- gallium aluminum phosphide (GaAlP2) [P63mc]: HSE06+D3(BJ) (remark: doubtful: it includes the strain energy of another functional's geometry) ΔEf -0.29 eV atom⁻¹
- Pd2Cs4Te3Se [C2/m], Cm order with 0% unlike pairs: r²SCAN+rVV10 ΔEf -1.00 eV atom⁻¹
- platinum niobium telluride (PtNb2Te6) [C2/m]: PET-OMat-S (machine-learned potential) (remark: doubtful: it includes the strain energy of another functional's geometry) ΔEf -0.42 eV atom⁻¹
- Co-Ni-Cu compound Co2NiCu2 [R-3m]: r2SCAN (remark: doubtful: it includes the strain energy of another functional's geometry) ΔEf 0.06 eV atom⁻¹
- PtB2SiO6 [R-3]: BLYP (remark: doubtful: it includes the strain energy of another functional's geometry) ΔEf -1.78 eV atom⁻¹
- Ga3In4P6Sb [R3m]: vdW-DF2 ΔEf -0.24 eV atom⁻¹
- InGa2Te3 [C2/m]: PET-OMAD-S+D3(BJ) (machine-learned potential) ΔEf -0.24 eV atom⁻¹
- calcium rhodium arsenide (CaRhAs) [P42/mmc]: PBEsol ΔEf -0.24 eV atom⁻¹